formula; symmetry; method; energy of formation [eV per atom]
Cu3NiCo2As3; Amm2; r²SCAN+rVV10; -0.01
Pd2Ir2S5; R-3m; r²SCAN+rVV10; -0.30
AlFe2O4; Imma; r²SCAN+U; -2.20
AgNaSiF6; Pnma; DFT (r2SCAN); -2.89
Ti2MoN4; Cm; DFT (r2SCAN); -1.31
RuNbCrSe6; Pc; r²SCAN+rVV10; -0.71
CsTe3I; P-1; DFT (r2SCAN); -0.68
AuCa4Sb3; C2/c; DFT (r2SCAN); -1.07
MoGeBi; Pnma; r²SCAN+rVV10; 0.28
Ga4As3P; P-43m; DFT (r2SCAN); -0.47
rhombohedral Sn2K2O3; R-3m; DFT (r2SCAN); -1.58
CrTiSi2; Pbam; DFT (r2SCAN); -0.49